Formula, Functional, Work of separation [J/m²], Shortest distance across [Å], Interface dipole [eV]
perovskite LaLuO₃(001) grown on tetragonal LaOCl(001), r²SCAN+rVV10, 0.65, 2.44, -0.92